First-principles data

- NbLiO2 (P63/mmc): LAK (remark: doubtful: it includes the strain energy of another functional's geometry) formation energy -2.7 eV per atom